Calculated properties

At the DFT (LDA) level, spinel MgGa2O4 (space group Fd-3m) (under 1.5 GPa) shows a calculated direct band gap of 3.324 eV.
At the vdW-DF-C09 level, TaRu3 (space group Pm-3m) (uniaxial strain ∥ [110]: +1%) shows an average volume per atom of 14 Å³/atom.
At the DFT-PBEsol level, B2NP (space group P-3m1) shows a DOS near EF (about ±0.2 eV) of 0.097 states/eV per atom.
According to DFT-PBEsol, HfSnO4 (space group Pmma) ((100) in-plane biaxial strain of -3%) has an average volume per atom of 20 Å³/atom.